Calculated properties

an Al vacancy near the interface of pseudomorphic Al0.25Ga0.75N on GaN(0001), 4.2 Å into the Al0.25Ga0.75N from interface 1, the Ga face, (0001), of GaN against Al0.25Ga0.75N, at a site bonded to 4 N by HSE (remark: one site in one model; this method missed its lab check) -> disproportionation energy U_eff for 2 D^q → D^(q+1) + D^(q−1), q = -1 0.38 eV, disproportionation energy U_eff for 2 D^q → D^(q+1) + D^(q−1), q = -2 0.31 eV
monoclinic (P21/c) HfO2 with Mg on 6.25% of the cation sites and Nb on 12.5% of the cation sites, stress-free, one quasi-random Hf26Nb4Mg2O64 cell by DFT-LDA (remark: not checked against measurements) -> one third of the trace of the optical dielectric tensor 5.15
zinc-blende GaAs [F-43m], N on As's site next to Te on As's site, charge +1, Cs symmetry, local vibrational mode: the highest of 3, mainly a stretch of Ga-N by PBEsol at r2SCAN's lattice -> vibrational wavenumber in the harmonic approximation using a cell with 64 sites and a single k point 478 cm^-1
NiSi [Pnma, #62], vacancy-mediated migration of Ca, substitutional on the Si site, paired with a Si vacancy, b < a < c setting, chemical potentials limited by the elemental phases or spontaneous vacancy formation, competing compounds neglected by PBEsol on r2SCAN geometries (remark: the same calculation in r2SCAN missed its lab check; an upper bound; diffusion in real samples may be far faster) -> activation energy of diffusion with equilibrium vacancies, Ni-rich 1.64 eV, activation energy of diffusion with equilibrium vacancies, Si-rich 2.82 eV
Al$_{2}$SbAs [P-4m2, #115], Sn-on-Sb substitution (Sn$_{\mathrm{Sb}}$), chemically ordered alloy by HSE (remark: not checked against measurements) -> PL FWHM (300 K, electron capture, initial charge 0) 0.29 eV
GaSb(110) clean surface, reaction Si2H6(g) → SiH3* + SiH3* (dissociative adsorption; SiH3 goes to the Sb atom and SiH3 to the Ga atom) at two bonded surface atoms (bare Ga and bare Sb), surface cell area 1.58 nm² by transition-state theory on HSE06-D3(BJ)//r2SCAN+rVV10 (remark: r2SCAN+rVV10 missed its lab check on barriers) -> log10(rate/s⁻¹) per free site from the gas at 1 Torr, 400 °C -3.9, log10(rate/s⁻¹) per free site from the gas at 1 Torr, 550 °C -2.8, log10(rate/s⁻¹) per free site from the gas at 1 Torr, 700 °C -2.0, log10 of the rate constant in s⁻¹ from the adsorbed state at 400 °C 1.1, log10 of the rate constant in s⁻¹ from the adsorbed state at 550 °C 3.2, log10 of the rate constant in s⁻¹ from the adsorbed state at 700 °C 4.6
gaseous Zn(CH2Ph)Cl, name: (benzyl)chlorozinc by G0W0@ωB97X-D3(BJ)//ωB97X-D3(BJ) (remark: not checked against measurements) -> binding energy of occupied level 8 counted down from the HOMO, degenerate levels counted once 13.6 eV, binding energy of occupied level 9 counted down from the HOMO, degenerate levels counted once 14.1 eV, binding energy of occupied level 10 counted down from the HOMO, degenerate levels counted once 14.5 eV, binding energy of occupied level 11 counted down from the HOMO, degenerate levels counted once 15.6 eV, binding energy of occupied level 12 counted down from the HOMO, degenerate levels counted once 17.0 eV, binding energy of occupied level 13 counted down from the HOMO, degenerate levels counted once 17.6 eV
bare (10-10) surface of GaN, ordered monolayer of the phosphonic acid C11H23O3P (R-PO(OH)2 → RPO3H* + H*, R = undec-10-enyl, H* on a surface anion), 3.04 × 10¹⁴ molecules/cm², 1 per cell by optB88-vdW on rev-vdW-DF2 geometries (remark: this kind of calculation missed its lab check; such changes were mostly too negative; protons moved, so the layer isn't quite the equation's product) -> vacuum level shift ΔE$_{vac}$ on coating, excluding band bending 0.70 eV
zinc-blende-type Al$_{0.67}$Sc$_{0.33}$N alloyed with Mg and Si at cation fractions of 8.33% and 8.33%, respectively, 0 GPa, Al$_{24}$Sc$_{16}$Si$_{4}$Mg$_{4}$N$_{48}$ quasirandom supercell, single configuration by HSE06 on r2SCAN+rVV10 geometries (remark: this method missed its lab check) -> calculated energy gap (counting any defect levels) 3.4 eV
reaction CH4* → CH3* + H* on Si-terminated tetragonal MoSi2(112) precovered with 6.5 CH3 per nm², 1.24 nm² surface supercell by rev-vdW-DF2 (remark: not checked against measurements; the surface itself rearranges; the layer rearranges into a higher form than its reference, and a lower one may exist; an adsorbed state may be short-lived; the layer has a lower arrangement that the search missed; may include a further rebuilding of the surface) -> reaction energy with each species adsorbed separately 0.79 eV
AlN(0001) with NH$_{2}$ on three in four of the top Al atoms and NH$_{3}$ on the rest, recoil ejection of Al(NH3) from the surface, 23.66 eV recoil of Al(NH$_{3}$) as a whole along the outward surface normal, 3 Al-N bonds to the surface, Al 2.54 Å below the highest atom, 1.00 nm² cell, 0 K, single trajectory, departing fragment = kicked atoms plus any ligands still attached, minus any atoms that broke away by r2SCAN molecular dynamics -> Δz$_{frag}$ at t = 44.68 fs 3.54 Å, Δz$_{frag}$ at t = 52.27 fs 4.02 Å, Δz$_{frag}$ at t = 60.22 fs 4.52 Å, Δz$_{frag}$ at t = 88.57 fs 5.04 Å, Δz$_{frag}$ at t = 105.07 fs 5.52 Å
TaN [Fm-3m], free-standing 0.65 nm diameter [111] nanowire, 24 atoms per repeat, as Ta12N12 by RPBE on rescaled r2SCAN geometries (remark: this method missed its lab check on elements' work functions; partly reconstructed from the ideal cut; counted from a Fermi level inside its gap) -> electron work function 3.28 eV
Ru(CO)$_{4}$ adsorbed on Ru(0001) already carrying 10.1 O adatoms per square nanometre, 1.59 nm² surface supercell by optB88-vdW//rev-vdW-DF2 (remark: the same calculation in rev-vdW-DF2 missed its lab check on clean surfaces; a ligand is bound by another atom than usual) -> E$_{ads}$ (negative if bound) -2.60 eV
initially bare TiN(100) with 1.4 O_N substitutions per nm², recoil ejection of Ti from the surface, outward normal kick of 8.854 eV, Ti site with 4 Ti-N and 1 Ti-O bonds to the surface, 0.20 Å down from the uppermost atom, 0.71 nm² surface cell at 0 K, one trajectory by r2SCAN molecular dynamics -> ΔE$_{pot}$(t = 106.56 fs) 7.55 eV, ΔE$_{pot}$(t = 137.43 fs) 7.71 eV
oxidation of the Ge–Si bond in GeH(SiH$_{3}$)$_{2}$-SiH$_{3}$ (a cluster model of SiGe) by aqueous H$_{2}$O$_{2}$ in the presence of HF, microsolvated by 3 additional waters, 1 M etchant with its components preassociated, oxidation via a stepwise route by LC-ωPBE-D3(BJ)/SMD//B3LYP-D4 (remark: this method missed its lab check; the change with temperature is unreliable; ωB97M-V's barriers for Ge and SiGe are far above those from measured etch rates) -> per-bond log10 TST rate (rate in s⁻¹) for 1 M preassociated etchant at T = 80 °C -9.9
gaseous RhF, name: rhodium monofluoride by binary-encounter-Bethe (BEB) theory on G0W0 levels//ωB97X-D3(BJ) (remark: not checked against measurements) -> total EI cross section (70 eV) 8.17 Å², total EI cross section (100 eV) 8.20 Å², total EI cross section (200 eV) 6.97 Å², total EI cross section (500 eV) 4.36 Å², total EI cross section (1000 eV) 2.72 Å²